Computed values

| Formula | Case | Theory | Remark | Initial-state oxygen 1s core-electron binding energy minus its mean value in the film without defects [eV] | Initial-state oxygen 1s core-electron binding energy minus that of the same atom without the defect [eV] |
|---|---|---|---|---|---|
| low-density amorphous structure of InGaZnO4 at 4.75 grams per cubic centimetre | O atom (bonded to 2 In and 1 Zn; 3.75 Å from the defect) at an O vacancy holding one H (charge +1; as H on metal; the missing O was bonded to 1 Ga and 3 Zn; nearest metals Ga at 1.7 Å, Zn at 2.0 Å, Zn at 2.3 Å, Zn at 2.6 Å and Ga at 3.8 Å) | r2SCAN | not checked against measurements; a learned potential made the glass; without the cell's charged background, about 0.2 eV higher per unit of positive charge; with the core hole its sign may differ | 0.22 | 0.16 |